First-principles data

formula; space group; case; method; remark; calculated band-gap energy at an unrelaxed cleavage opening of 0.15 Å [eV]; calculated band-gap energy at an unrelaxed cleavage opening of 0.3 Å [eV]; calculated band-gap energy at an unrelaxed cleavage opening of 0.45 Å [eV]; calculated band-gap energy at an unrelaxed cleavage opening of 0.6 Å [eV]; calculated band-gap energy at an unrelaxed cleavage opening of 0.8 Å [eV]; calculated band-gap energy at an unrelaxed cleavage opening of 1.05 Å [eV]
disilicon dinitride oxide; Cmc2_1, orthorhombic; cleavage along the (100) plane, sinoite-type, c < b < a setting, cleavage plane through an atomic layer, its atoms divided between the two surfaces, both O-terminated; r²SCAN; "this cut was chosen for its relaxed work, and a flat one may break fewer bonds; on a k-mesh that may miss the band edges"; 5.57; 5.40; 5.04; 4.45; 3.50; 2.34